With HSE06, we obtain for intermetallic Y5Cu4Al in P4/mmm (remark: doubtful: it includes the strain energy of another functional's geometry) a formation energy of -0.3 eV/atom. Calculations on the neutral V_Sb defect in CaZnSbH in P3m1 (periodic cell with 36 atoms) with LDA yield a calculated largest gap near EF of 0.429 eV and a calculated highest occupied to lowest unoccupied eigenvalue gap of 0.000 eV.